r2SCAN gives Y2RuB10 (Pbam) an interband contribution to ε_2 at 0.5 eV of 3.7, an interband contribution to ε_2 at 0.75 eV of 4.9, an interband contribution to ε_2 at 1 eV of 7.4, an interband contribution to ε_2 at 1.25 eV of 15, an interband contribution to ε_2 at 1.5 eV of 15 and an interband contribution to ε_2 at 2 eV of 10.

r2SCAN predicts that CaIr6Al12 (R-3m) has an interband contribution to ε_2 at 3 eV of 14 and an interband contribution to ε_2 at 5 eV of 9.4.

r2SCAN gives Ir5InGa4 (P4/mmm) an interband contribution to ε_2 at 0.5 eV of 33, an interband contribution to ε_2 at 0.75 eV of 31, an interband contribution to ε_2 at 1 eV of 26, an interband contribution to ε_2 at 1.25 eV of 24, an interband contribution to ε_2 at 1.5 eV of 21 and an interband contribution to ε_2 at 2 eV of 15.

r²SCAN+rVV10 predicts that Ag2I2Cl5 (C2/m) has an interband contribution to ε_2 at 3 eV of 4.6 and an interband contribution to ε_2 at 5 eV of 1.4.

r2SCAN gives PdAgAu (C2/m) an interband contribution to ε_2 at 0.5 eV of 36, an interband contribution to ε_2 at 0.75 eV of 28, an interband contribution to ε_2 at 1 eV of 20, an interband contribution to ε_2 at 1.25 eV of 21, an interband contribution to ε_2 at 1.5 eV of 20 and an interband contribution to ε_2 at 2 eV of 17.

r2SCAN gives Mg2Rh3Si (Cmmm) an interband contribution to ε_2 at 0.5 eV of 27, an interband contribution to ε_2 at 0.75 eV of 29, an interband contribution to ε_2 at 1 eV of 27, an interband contribution to ε_2 at 1.25 eV of 24, an interband contribution to ε_2 at 1.5 eV of 23 and an interband contribution to ε_2 at 2 eV of 17.

r2SCAN gives Sr2Pd3Si5 (Ibam) an interband contribution to ε_2 at 3 eV of 9.0 and an interband contribution to ε_2 at 5 eV of 7.5.

r2SCAN predicts that Sc2PtCu2 (Immm) has an interband contribution to ε_2 at 0.5 eV of 47, an interband contribution to ε_2 at 0.75 eV of 36, an interband contribution to ε_2 at 1 eV of 25, an interband contribution to ε_2 at 1.25 eV of 27, an interband contribution to ε_2 at 1.5 eV of 24 and an interband contribution to ε_2 at 2 eV of 15.

r2SCAN gives HfNiPtAl (F-43m) an interband contribution to ε_2 at 3 eV of 12 and an interband contribution to ε_2 at 5 eV of 12.

r2SCAN gives Ni5Al (P-62m) an interband contribution to ε_2 at 3 eV of 11 and an interband contribution to ε_2 at 5 eV of 7.1.

r2SCAN gives MnIr3Al4 (Pmmm) an interband contribution to ε_2 at 0.5 eV of 37, an interband contribution to ε_2 at 0.75 eV of 32, an interband contribution to ε_2 at 1 eV of 29, an interband contribution to ε_2 at 1.25 eV of 27, an interband contribution to ε_2 at 1.5 eV of 19 and an interband contribution to ε_2 at 2 eV of 13.

r2SCAN gives CuMg3O4 (Pm-3m) an interband contribution to ε_2 at 0.5 eV of 8.6, an interband contribution to ε_2 at 0.75 eV of 18, an interband contribution to ε_2 at 1 eV of 6.6, an interband contribution to ε_2 at 1.25 eV of 2.6, an interband contribution to ε_2 at 1.5 eV of 1.5 and an interband contribution to ε_2 at 2 eV of 0.56.

r²SCAN+rVV10 gives CaAg2BiSb (P4/nmm) an interband contribution to ε_2 at 3 eV of 17 and an interband contribution to ε_2 at 5 eV of 5.6.

r2SCAN gives Nb2Pd6Pt (C2/m) an interband contribution to ε_2 at 3 eV of 28 and an interband contribution to ε_2 at 5 eV of 7.5.

r²SCAN+U+rVV10 gives CuMn2O6 (P-31m) an interband contribution to ε_2 at 3 eV of 5.3 and an interband contribution to ε_2 at 5 eV of 4.3.

r2SCAN predicts that MoNi9Ge2 (P4/mmm) has an interband contribution to ε_2 at 0.5 eV of 49, an interband contribution to ε_2 at 0.75 eV of 59, an interband contribution to ε_2 at 1 eV of 53, an interband contribution to ε_2 at 1.25 eV of 62, an interband contribution to ε_2 at 1.5 eV of 51 and an interband contribution to ε_2 at 2 eV of 29.

r2SCAN predicts that Nb7Rh (R-3m) has an interband contribution to ε_2 at 0.5 eV of 105, an interband contribution to ε_2 at 0.75 eV of 72, an interband contribution to ε_2 at 1 eV of 61, an interband contribution to ε_2 at 1.25 eV of 43, an interband contribution to ε_2 at 1.5 eV of 35 and an interband contribution to ε_2 at 2 eV of 28.

r2SCAN predicts that Al (P4132) has an interband contribution to ε_2 at 0.5 eV of 436, an interband contribution to ε_2 at 0.75 eV of 208, an interband contribution to ε_2 at 1 eV of 103, an interband contribution to ε_2 at 1.25 eV of 61, an interband contribution to ε_2 at 1.5 eV of 36 and an interband contribution to ε_2 at 2 eV of 15.

r2SCAN predicts that Ca4AgAl (P4/mmm) has an interband contribution to ε_2 at 0.5 eV of 55, an interband contribution to ε_2 at 0.75 eV of 27, an interband contribution to ε_2 at 1 eV of 20, an interband contribution to ε_2 at 1.25 eV of 22, an interband contribution to ε_2 at 1.5 eV of 13 and an interband contribution to ε_2 at 2 eV of 5.9.

r2SCAN gives SrPt2Ga2 (P4/nmm) an interband contribution to ε_2 at 0.5 eV of 87, an interband contribution to ε_2 at 0.75 eV of 66, an interband contribution to ε_2 at 1 eV of 35, an interband contribution to ε_2 at 1.25 eV of 26, an interband contribution to ε_2 at 1.5 eV of 18 and an interband contribution to ε_2 at 2 eV of 14.

r2SCAN gives La2RhAgIn (P21/m) an interband contribution to ε_2 at 0.5 eV of 61, an interband contribution to ε_2 at 0.75 eV of 52, an interband contribution to ε_2 at 1 eV of 36, an interband contribution to ε_2 at 1.25 eV of 27, an interband contribution to ε_2 at 1.5 eV of 22 and an interband contribution to ε_2 at 2 eV of 18.

r2SCAN predicts that MgZrAl (P-62m) has an interband contribution to ε_2 at 3 eV of 13 and an interband contribution to ε_2 at 5 eV of 8.6.

r2SCAN predicts that V2AuC (R-3m) has an interband contribution to ε_2 at 0.5 eV of 40, an interband contribution to ε_2 at 0.75 eV of 31, an interband contribution to ε_2 at 1 eV of 36, an interband contribution to ε_2 at 1.25 eV of 34, an interband contribution to ε_2 at 1.5 eV of 27 and an interband contribution to ε_2 at 2 eV of 31.

r2SCAN predicts that Sc6Rh5Al (Immm) has an interband contribution to ε_2 at 3 eV of 8.8 and an interband contribution to ε_2 at 5 eV of 12.